formula	symmetry	system	functional	remark	result	lab value
CdHgTe2	Cm	neutral point defect Va_Te (site 6 of 6), simulation box of 36 atoms	r²SCAN	-	average outward relaxation of the first-neighbor shell around the defect -0.223 Å; greatest distance moved by any host atom 2.364 Å	-
Cd	Fm-3m	-	GGA-PBEsol	doubtful	density of states within about 0.4 eV of the Fermi energy 0.373 states/eV per atom	-
(010) LuZr surface	Cm	thickness t = 6.6 Å	GGA-PBEsol	-	specific surface energy 1.47 J m⁻²	-
half-Heusler MgAuSn	F-43m	-	LAK	-	density of states within about 0.4 eV of the Fermi energy 0.342 states/eV per atom	-
InBTeF4	F-43m	neutral point defect Va_In, 28-atom simulation cell, with respect to the elemental phases	PW91	doubtful: it includes the strain energy of another functional's geometry	E_form 2.59 eV	-
WMo3S8	P-6m2	point defect Se_S (site 1 of 4), 1-in-24 replacement	GGA-PBE	doubtful: it includes the strain energy of another functional's geometry	substitution energy 0.41 eV	-
(110) zincblende ZnS surface	-	thickness t = 9.5 Å	LDA	doubtful: it includes the strain energy of another functional's geometry	specific surface energy 0.65 J m⁻²	-
(11-20) ScHfSi surface	P63/mmc	thickness t = 9.3 Å	optB88-vdW	-	theoretical bandgap 0.00 eV	-
La2YScO6	R3	-	GGA-PBE	-	enthalpy of formation -3.47 eV per atom	-
(010) Sb4Te3Se3 surface	Cm	thickness t = 8.3 Å	MACE-MPA-0 (machine-learned potential)	-	specific surface energy 0.19 J m⁻²	-
zincblende SiGe	-	-	GGA-PBEsol	-	theoretical bandgap 0.47 eV	Si0.5Ge0.5 (alloy, amorphous): optical gap = 1.43 eV (film, hydrogenated a-Si,Ge:H, about 50 at.% Ge, magnetron sputtered, Tauc plot)
(001) B20 MnSi surface	-	thickness t = 4.5 Å	GGA-PBEsol	doubtful: it includes the strain energy of another functional's geometry	specific surface energy 2.40 J m⁻²	-
Y2HfGeO7	Cm	-	GGA-PBEsol	-	enthalpy of formation -3.15 eV per atom	-
TaTiNb2O8	Pmmm	-	GGA-PBEsol	doubtful	cell volume per atom 11.4 Å³/atom	-
CrPAs	C2/m	-	GGA-PBE	-	density of states within about 0.2 eV of the Fermi energy 0.255 states/eV per atom	-
MgSn3O4	Pmm2	-	MACE-MPA-0+D3(BJ) (machine-learned potential)	without LO-TO splitting	highest phonon wavenumber at q = 0 (without LO–TO splitting) 591 1/cm	-